r2SCAN predicts that KBeAs (space group P63/mmc) has an ε_misfit on Si(111) (best match with symmetry retained) of 0.7 %, a minimum matching area on Si(111) within 2% lattice mismatch of 13 Å², a misfit strain ε on Si(111) (optimal simple match with symmetry preserved) of 0.7 % and a lattice mismatch strain with Si(111) at the best simple match of 0.7 %.